DFT results

SiGe in P3m1, (11-20) surface, 4.0 Å film, hydrogen-capped | rev-vdW-DF2 (remark: doubtful: it includes the strain energy of another functional's geometry) | surface formation energy with respect to the bulk and H2 molecules 0.343 J m-2
2H-SiC in P63mc, (11-20) surface, 4.6 Å film, hydrogen-capped | SevenNet-l3i5 (machine-learned potential) | surface formation energy with respect to the bulk and H2 molecules -0.082 J m-2
diamond-cubic Ge(001) surface, 10.1 Å film, hydrogen-capped | rSCAN (remark: doubtful: it includes the strain energy of another functional's geometry) | surface formation energy with respect to the bulk and H2 molecules 0.563 J m-2
SnGe(001) surface in Pmma, 6.2 Å film, hydrogen-capped | DFT-PBEsol | surface formation energy with respect to the bulk and H2 molecules 0.763 J m-2